Computed values

Calculations on the vapor-phase conversion of WOCl₄ and Ga(CH₃)₃ into WO(CH₃)Cl₃ and Ga(CH₃)₂Cl by exchange of ligands with transition-state theory with Eckart tunneling on r2SCAN-D4//ωB97X-D3(BJ) (remark: not checked against measurements; one step's saddle wasn't found in DFT; overstated, as the saddle lies below the reactants) yield a log10(k_∞/cm³ molecule⁻¹ s⁻¹) at 100 °C of -16.3, a log10(k_∞/cm³ molecule⁻¹ s⁻¹) at 200 °C of -16.1, a log10(k_∞/cm³ molecule⁻¹ s⁻¹) at 300 °C of -15.9 and a log10(k_∞/cm³ molecule⁻¹ s⁻¹) at 400 °C of -15.7. With transition-state theory with Eckart tunneling on PBE0-D3(BJ)//ωB97X-D3(BJ), we obtain for the gas-phase proton-transfer reaction RhF₅I + HI → RhF₄I₂ + HF (remark: the same calculation in ωB97M-V missed its lab check on rates; in ωB97M-V at 300 °C it's limited by collisions, so only an upper bound; spin-contaminated; a ground state's spin is unsure; needs a change of spin, so may be far slower; a far lower saddle may exist; overstated, as the saddle lies below the reactants; a path in another spin may be far faster) a log10 of the second-order rate constant (cm^3 molecule^-1 s^-1) for the S = 3/2 pathway at 100 °C in the infinite-pressure limit of -9.6, a log10 of the second-order rate constant (cm^3 molecule^-1 s^-1) for the S = 3/2 pathway at 200 °C in the infinite-pressure limit of -9.6, a log10 of the second-order rate constant (cm^3 molecule^-1 s^-1) for the S = 3/2 pathway at 300 °C in the infinite-pressure limit of -9.5 and a log10 of the second-order rate constant (cm^3 molecule^-1 s^-1) for the S = 3/2 pathway at 400 °C in the infinite-pressure limit of -9.5. With transition-state theory with Eckart tunneling on ωB97M-V//ωB97X-D3(BJ), we obtain for the vapor-phase conversion of WH₃Br₂ and SiH₄ into WH₄Br and SiH₃Br by exchange of ligands (remark: not checked against measurements; strong spin-orbit coupling is left out) a log10(k_∞/cm³ molecule⁻¹ s⁻¹) at 100 °C of -23.4, a log10(k_∞/cm³ molecule⁻¹ s⁻¹) at 200 °C of -21.3, a log10(k_∞/cm³ molecule⁻¹ s⁻¹) at 300 °C of -20.0 and a log10(k_∞/cm³ molecule⁻¹ s⁻¹) at 400 °C of -19.0.